DFT results

Crystal & Space group & Case & Theory & Remark & Result \\
\hline
Rh$_2$BaGe$_2$ & I4/mmm & r2SCAN structure & r2SCAN with spin–orbit coupling & - & G/A (ballistic) across (001) 0.267 ×10¹⁵ S/m²; G/A (ballistic) across (100) 0.204 ×10¹⁵ S/m²; G/A (ballistic) across (110) 0.208 ×10¹⁵ S/m²; G/A (ballistic) across (101) 0.230 ×10¹⁵ S/m²; G/A (ballistic) across (111) 0.219 ×10¹⁵ S/m² \\
CH3Cl adsorbed on Si-terminated IrSi(011) (axes b < a < c) & - & - & detailed balance with unit sticking on rev-vdW-DF2 & this method missed its lab check on binding energies & lg(k$_{des}$/s⁻¹) at T = 200 °C 10.3; lg(k$_{des}$/s⁻¹) at T = 300 °C 11.0; lg(k$_{des}$/s⁻¹) at T = 400 °C 11.5 \\
polar orthorhombic (Pca21) Hf0.5Zr0.5O2 with Si on 3.12% of the cation sites & - & stress-free, one quasi-random Zr16Hf15SiO64 cell, single domain, axis 1 the long one and 3 along the polarization as counted from fluorite & GGA-PBEsol & not checked against measurements & elastic stiffness coefficient c11 (Voigt notation) 374 GPa; elastic stiffness coefficient c22 (Voigt notation) 374 GPa; elastic stiffness coefficient c33 (Voigt notation) 361 GPa; elastic stiffness coefficient c23 (Voigt notation) 129 GPa; elastic stiffness coefficient c13 (Voigt notation) 115 GPa; elastic stiffness coefficient c12 (Voigt notation) 148 GPa \\
pseudomorphic Pb on Zr(0001) & - & - & RPBE & the same calculation in r2SCAN+rVV10 missed its lab check on wetting; the slab's magnetism may be an artefact; a layer relaxed to another structure in this method & layer-resolved formation energy per atom, ML 3, relative to unstrained bulk metal 0.09 eV \\
solid Ti(C8H9)(C7H7) (C8H9 has SMILES C=CCc1ccc[cH-]1, C7H7 has SMILES C1=CC=C[CH-]C=C1) & - & molecular crystal, space group P21/c, 4 formula units per primitive cell, hypothetical packing copied from the Zr analogue, an ordered model of a disordered crystal & r2SCAN+rVV10//rev-vdW-DF2 & the same calculation in rev-vdW-DF2 missed its lab check on differences between like compounds & sublimation energy at 0 K without ZPE 116.6 kJ mol⁻¹; approximate solid-to-gas enthalpy change at 298 K (static energy change − 2RT) 111.7 kJ mol⁻¹ \\
free-standing (111) slab of polar orthorhombic (Pca21) Hf$_{0.5}$Zr$_{0.5}$O$_2$ with 2 cation layers & - & polar axis c, Hf and Zr in alternate planes, with 4 H2O taken up on each face and 1 × (H⁺ taken off on the positive face and H⁺ added on the negative face) per 45 Å² cell & one-shot HSE06 on r2SCAN+rVV10 orbitals and geometries & this method missed its lab check; some molecules are loosely bound and turn easily; sensitive to the arrangement of H; the k-mesh can miss a band edge & bulk-referenced ionization potential of the positively polarized surface 6.92 eV; ionisation energy from the bulk band edge (polarisation's negative face) 5.89 eV \\
Al$_{0.75}$Sc$_{0.25}$N (wurtzite), Y content 4.17% of cation sites & - & stress-free, one quasi-random Al34Sc12Y2N48 cell & r²SCAN & - & static dielectric constant perpendicular to c at fixed strain 9.44; c-axis static dielectric constant, strain-clamped 12.50 \\
H-covered 4H-SiC(11$\bar{2}$0) & - & reaction SiH3(g) + H* → SiH4(g) (abstraction by a radical) at a surface Si atom, 1.07 nm² cell & r2SCAN+rVV10 & not checked against measurements & E$_{ads}$ before reaction (negative = bound) -0.19 eV; overall reaction energy, from separated reactants to separated products -0.09 eV; product-complex energy relative to the separated reactants (products adsorbed, not yet desorbed) -0.26 eV; energy of desorption of the gaseous product 0.18 eV \\
the first transition state in the aqueous cleavage of the Ti-N bond of Ti(NH2)3-NHTi(NH2)3 (a cluster model of a nitrogen-rich nitride of Ti) by HF & - & 3 further explicit waters, etchant at 1 mol/L, a path on which the metal first binds the new group; at this point: Ti-F forms & B3LYP-D4/C-PCM & - & Ti(central)–N(leaving) bond length 2.143 Å; imaginary frequency magnitude 78 1/cm; internuclear distance of the nascent Ti–F bond 3.035 Å; angle between the incoming and leaving groups at the reaction center 90 degrees \\
elementary step CH$_2$C(C)C(CH)CH$_2$* + O* → CH$_2$C(C)C(C)CH$_2$* + OH* on Ru(10$\bar{1}$5) & - & - & harmonic transition-state theory on RPBE//rev-vdW-DF2 & - & log10 of the forward reaction rate per site in s⁻¹ at unit coverages and 200 °C -2.1; log10 of the forward reaction rate per site in s⁻¹ at unit coverages and 300 °C 0.6; log10 of the forward reaction rate per site in s⁻¹ at unit coverages and 400 °C 2.5; log10 of the reverse rate coefficient in s⁻¹ per surface site at 300 °C, for unit coverages of the reacting species -0.7 \\
rearranged form of amorphous SiO2 with F & - & one impact of a neutral 15 eV Ar atom, incident along the normal, on a line that passes 0.56 Å from F 1.4 Å below the top and 0.92 Å from Si 2.3 Å below the top, slab at 0 K & r2SCAN molecular dynamics & the total energy wasn't well conserved; one trajectory, not a mean; a learned potential made the glass & final E$_k$(remaining atoms) at t = 695 fs 2.08 eV; ΔE$_{pot}$(t$_{end}$ = 695 fs) 2.37 eV; energy extracted by the damping forces emulating the rest of the solid over the whole 695 fs run 11.04 eV \\
organosilicate glass (SiCOH) with CH2 as a quarter of its bridges (modelled as Si32C16O48H32) & - & one triplet O2 molecule & rev-vdW-DF2 on r2SCAN+rVV10 geometries & not checked against measurements; the glass is a bond-switching model; the search can miss sites where the gas takes an electron or reacts & median permeation barrier over 5 cells (highest point on the lowest-barrier path through the glass, relative to the free gas) 0.55 eV; median diffusion activation energy E$_D$ (5 cells, maximum along the most favourable pathway through the glass, measured from the most stable site) 0.81 eV \\
the reaction Sc(C2H5)Cl2* → Sc(C2H4)Cl2* + H* on Al/Sc-terminated Al3Sc(111) & - & - & r2SCAN+rVV10//rev-vdW-DF2 & this method puts whole depositions too far uphill & ΔE$_{rxn}$ (species adsorbed separately) 0.17 eV \\
low-density a-InGaZnO$_4$ model with ρ = 5.24 g·cm⁻³ & - & O atom (of a hydroxyl; neighbours In at 2.02 Å (which has 4 O), In at 2.12 Å (5 O); H at 0.996 Å; 1.0 Å from the defect) at interstitial H (charge +1; as a hydroxyl; nearest metals Zn at 2.4 Å, In at 2.5 Å, In at 2.7 Å, In at 2.7 Å and Zn at 3.6 Å) & HSE06 ΔSCF on r2SCAN geometries & a learned potential made the glass; without the cell's charged background, about 0.2 eV higher per unit of positive charge & ΔE$_B$(O 1s) with respect to the pristine-film O average 0.94 eV \\
near-interface Si dangling bond backed by three N, Si$_3$N$_4$ on the polar faces of GaN & - & 5.1 Å into the amorphous Si3N4 from interface 2, the N face, (000-1), of GaN against Si3N4, total charge 0, reaction: among the atoms of Si-H + NH3, a step that breaks Si-H, Si-H and N-H and forms Si-H, Si-H and H-N & r2SCAN+rVV10 & one path at one site in one model; a more direct path may be much lower; not checked against measurements & E$_a$,fwd 1.87 eV; activation energy for the reverse reaction, E$_a$,r 1.87 eV \\
GaN(0001), with OH on three in four of the top Ga atoms and H2O on the rest & - & reaction O-H* + HfCl4 → O-HfCl3* + HCl (first ligand exchange), 1.05 nm² cell & transition-state theory on r2SCAN+rVV10 & this method missed its lab check on barriers; other bonds change too; the polar slab has an unscreened field & log10 of the rate constant in s⁻¹ from the adsorbed state at 100 °C -1.9; log10 of the rate constant in s⁻¹ from the adsorbed state at 200 °C 1.1; log10 of the rate constant in s⁻¹ from the adsorbed state at 300 °C 3.1; log10 of the rate constant in s⁻¹ from the adsorbed state at 400 °C 4.5 \\
F at the Σ3 (111)[1-10] symmetric tilt grain boundary in fcc Ir & - & one solute atom per 0.77 nm² & r²SCAN & only its sign was checked against measurements & Δ(2γ_int) per solute atom in the Rice-Wang model, solute at its most stable site on either fracture surface (negative = embrittling) -4.04 eV; work of separation with solute minus that without, per area (solute at the most stable site of either fracture surface) -0.84 J m⁻² \\
Cl on the Mo site at the coincidence interface between tetragonal MoSi$_2$(110) and Ta-terminated TaN(0001) in the WC structure & - & one solute atom per 0.71 nm², matched at 4:9 surface cells, rotated by 0.1°, TaN strained by 2.8% and 2.5% & r²SCAN & this method missed its lab check; an idealized interface, with no sites tried inside the TaN; the host has moments that may be an artifact; the conductor would break within itself first & solute-induced change in the work of separation per solute atom in the Rice-Wang model, solute on the TaN side after fracture (negative = embrittling) -5.52 eV; segregation-induced change in W$_{sep}$ per unit area (solute staying on the TaN fracture surface) -1.25 J m⁻² \\
ionizing collision of an electron with a free InF$_2$Br molecule producing InF$_2$ + Br⁺ + 2e & - & - & ωB97M-V//ωB97X-D3(BJ) & not checked against measurements & E$_{th}$ (thermochemical, 0 K) 14.78 eV \\
diamond cubic Si & Fd-3m & S on Si's site next to interstitial F, charge +1, atom: F with 1 Si at 1.62 Å, part of the defect & HSE06 ΔSCF on r2SCAN geometries & such values missed their lab check, which had only other elements; one k-point can split like atoms by about 0.3 eV & ΔE$_B$(F 1s) relative to F_i (q = +1) -2.12 eV \\
elementary step CH$_3$OH* + F* ⟶ CH$_3$O* + HF* on F-precovered Mo(110) at 7.1 F per nm² & - & 1.12 nm² cell & rev-vdW-DF2 & not checked against measurements; the layer rearranges into a higher form than its reference, and a lower one may exist; an adsorbed state may be short-lived & ΔE$_{rxn}$ (species adsorbed separately) 0.02 eV \\
tungsten & Im$\bar{3}$m & unsupported 0.63-nm-thick nanosheet with (100) faces, made, 4 atomic layers, 300 K, current along [011] & PBEsol + non-self-consistent spin-orbit coupling on rescaled r2SCAN geometries & not checked against measurements; functionals differ widely on its moments & ballistic Landauer conductance per width 7.20 G₀/nm; Sharvin conductance per unit area 0.883 ×10¹⁵ S/m²; ballistic conductance per area normalized to the bulk value 1.07; conductivity relative to bulk at the same constant relaxation time 0.437 \\
D019 Ir$_3$Mo & - & r2SCAN structure & r2SCAN + Boltzmann transport with a constant mean free path & this method missed its lab check; the bands' parts of the mean Hall coefficient nearly cancel, so unequal scattering could change even its sign & effective carrier density derived from the magnitude of the averaged Hall coefficient at 295 K 13.8 ×10²² cm⁻³; μ$_H$/λ at 295 K (mean free path λ in nm) 0.492 cm2/V·s \\
reaction H2* → 2 H* on Al-terminated θ-CuAl2(001) precovered with 8.2 CH3 per nm² & - & 1.46 nm² cell & rev-vdW-DF2 & this method missed its lab check on clean surfaces' barriers; the surface itself rearranges & reaction barrier measured from the adsorbed reactant 0.94 eV; reverse activation energy relative to the separately adsorbed products 1.23 eV; apparent activation barrier, referenced to the gas-phase reactant 0.88 eV; transition-state energy relative to that on the clean surface, both referenced to the gas phase 0.30 eV \\
the aqueous cleavage of the Ge-O bond of Ge(OH)3-OGe(OH)3 (a cluster model of GeO2) by NH3 & - & 3 further explicit waters, etchant at 1 mol/L, an alternative to the lowest path found, associative path & PBE0-D3(BJ)/SMD//B3LYP-D4 & this method missed its lab check & maximum Gibbs energy rise from the reactants or any minimum to a later transition state at 25 °C 61.3 kJ mol⁻¹ \\
ferroelectric orthorhombic hafnia & - & Al-on-Hf substitution, charge +1, spin 1, about C1 symmetry, nucleus: O with 3 Hf at 2.00 to 2.22 Å, 2.67 Å from the atom with the most spin & PBEsol on HSE06 geometries & a lower, rearranged state exists; the electron may be partly the host's own & isotropic ¹⁷O HFCC -3.66 MHz; ¹⁷O anisotropic hfi parameter (A∥ − a)/2 -6.09 MHz; ¹⁷O quadrupole coupling constant 1.60 MHz; spin density integrated over the atom's Voronoi cell 0.078 electrons \\
gaseous PtCl(CO)2 & - & name: dicarbonylchloroplatinum & ωB97X-D3(BJ) & - & energy of zero-point vibrations 0.450 eV; harmonic wavenumber of the lowest-frequency vibration 53 1/cm; largest harmonic wavenumber 2214 1/cm \\
a bilayer of MoSSe (Se-Mo-S from the bottom) on WSe2 in AbA CaC stacking & - & sites lettered from the bottom, anions in capitals, strained to a common lattice & optB86b-vdW & not checked against measurements & out-of-plane potential difference (top minus bottom, in vacuum) -736.1 mV; ω$_{shear}$ (rigid layers) 16.7 1/cm; layer-breathing mode (LBM) frequency for rigid layers 28.5 1/cm \\
the gas-phase dissociative ionization e⁻ + SiH2(OSiH3) → SiH2 + SiH3O⁺ (rearranged) + 2 e⁻ & - & - & ωB97M-V//ωB97X-D3(BJ) & not checked against measurements & E$_{th}$ (thermochemical, 0 K) 10.46 eV \\
gaseous PO(OMe) & - & name: methoxooxophosphorus & binary-encounter-Bethe (BEB) theory on Hartree-Fock orbitals with an ωB97M-V threshold & not checked against measurements & total electron ionization cross section at 100 eV 8.00 Å²; total electron ionization cross section at 200 eV 6.66 Å²; total electron ionization cross section at 500 eV 4.05 Å²; total electron ionization cross section at 1000 eV 2.49 Å² \\
Ni(cyclo[C(CHCH3)CHCHCHCH])(EtCp) adsorbed on Ni-terminated δ-Ni2Si(100) (axes b < a < c) & - & - & rev-vdW-DF2 & - & net QTAIM charge on the adsorbate -0.73 e; ΔΦ (after minus before adsorption) at one adsorbate per 1.57 nm² -0.97 eV; highest adsorbate normal-mode frequency (harmonic approximation) 3118 1/cm \\
As(NMe2)3 adsorbed on bare Cu(111) & - & coverage 1.14 per nm², intact & rev-vdW-DF2 & the same calculation in r2SCAN+rVV10 missed its lab check & adsorption energy (negative if bound) -1.23 eV \\